Crystal  Method  Relative energy (starting structure = 0) [eV]
BN: monolayer hexagonal BN with 2 B removed, structure 0c0a55  Ours   (PBEsol)  -1.85
GaN: GaN with 1 F, 1 O and 2 H added, and 1 Ga and 1 N removed, in charge state −1, structure fc21cd  Ours   (PBEsol)  -5.88
SiC: 4H-SiC with 4 C added and 1 Si removed, in charge state −2, structure 91eb3c  Ours   (PBEsol)  -8.46
HfO2: polar orthorhombic HfO2 with 2 O, 1 Zr and 2 H added, and 1 Hf removed, in charge state +2, structure cdfca2  Ours   (PBEsol)  -0.53